Within rev-vdW-DF2, a layer of atomic N on the Si-terminated C49-TiSi2(021) surface (axes a < c < b, 4.9 N atoms/nm²) (remark: this method missed its lab check on pure metals; the real surface would probably be partly covered by its own adatoms) is found to have an integral adsorption energy per N atom relative to gaseous NH$_3$ − 3/2 H$_2$, negative if exothermic of -0.41 eV.